Formula  Functional  Hirshfeld charge of Ta in the first reactant [e]  d(N–O) of the reacting bond in the second reactant [Å]  MBO(N–O) for the reacting bond in the second reactant  Hirshfeld atomic charge of N at the reaction center in reactant 2 [e]
gas-phase oxygen transfer TaHCp2 + N2O → TaH(O)Cp2 + N2  ωB97X-D3(BJ)  0.24  1.18  1.74  0.22